Simulation summary

formula & system & method & remark & result \\
\hline
MeC(NMe)2* + CH$_{3}$OH* → MeC(NMe)(NHMe)* + CH$_{3}$O* on Ru(10$\bar{1}$5) & HMe-amd: N,N'-dimethylacetamidine, Me-amd: N,N'-dimethylacetamidinate & harmonic transition-state theory on optB88-vdW//rev-vdW-DF2 & the same calculation in rev-vdW-DF2 missed its lab check on barriers; no saddle, as the path falls straight to the products & log10 of the forward rate constant in s⁻¹ (200 °C, per site at unit coverages) 8.8; log10 of the forward rate constant in s⁻¹ (300 °C, per site at unit coverages) 9.3; log10 of the forward rate constant in s⁻¹ (400 °C, per site at unit coverages) 9.6; log10 of the backward rate constant in s⁻¹ (300 °C, per site at unit coverages) 7.8 \\
*Ru(C$_{2}$H$_{5}$)Cl(CO)$_{3}$ → *RuCl(CO)$_{3}$ + *C$_{2}$H$_{5}$ on the Al-terminated (100) facet of RuAl & - & harmonic transition-state theory on optB88-vdW//rev-vdW-DF2 & the same calculation in rev-vdW-DF2 missed its lab check on barriers & log10 of the forward rate constant in s⁻¹ (200 °C) 7.6; log10 of the forward rate constant in s⁻¹ (300 °C) 8.7; log10 of the forward rate constant in s⁻¹ (400 °C) 9.5; log10 of the backward rate constant in s⁻¹ (300 °C, per site at unit coverages) 1.5 \\